DFT results

| crystal | space group | system | theory | volume [Å³/atom] |
|---|---|---|---|---|
| IrCoLuGe2 | No. 119 | -1.5% biaxial strain in the (001) plane | r²SCAN+SOC | 15.9 |